First-principles data

Mn3Ni in P63/mmc, (0001) surface, 5.9 Å film / r²SCAN / electronic DOS in a window of about ±0.2 eV centered on the Fermi energy 0.728 states/eV per atom / spin polarisation in the vicinity of the Fermi level -47.19 % / largest atomic spin magnetic moment 3.752 Bohr magnetons
cubic Mg2LaAg in F-43m, neutral missing Ag atom, calculated in a cell of 64 atoms / HISS / electronic DOS in a window of about ±0.4 eV centered on the Fermi energy 0.536 states/eV per atom
monoclinic CsKO in C2/m, neutral K self-interstitial, calculated in a cell of 36 atoms / GGA-PBEsol / maximum change in position of a host atom 1.410 Å
orthorhombic LaAg2Al2 in Cmme, substitutional Au impurity at the Ag site (4-fold site), 1 of 12 replaced / r²SCAN / electronic DOS in a window of about ±0.4 eV centered on the Fermi energy 0.541 states/eV per atom
KAgHfS3 in Cmcm / HSE06 / theoretical E_gap 1.90 eV
tetragonal MgTa2Pd9 in P4/mmm, neutral N in an interstitial position, 24 atoms per supercell, pure elements as reference / r²SCAN / defect formation energy 1.00 eV
rhombohedral Al4C3, substitutional Cl impurity at the C site (6-fold site), 1 of 21 replaced / HSE06 (remark: doubtful: it includes the strain energy of another functional's geometry) / ΔE_sub 4.14 eV
RuO2 in P42/mnm, Re substituting for Ru, 1 in 8 / LDA / electronic DOS in a window of about ±0.4 eV centered on the Fermi energy 0.737 states/eV per atom / total magnetic moment per cell 0.000 Bohr magnetons / largest atomic spin magnetic moment 0.000 Bohr magnetons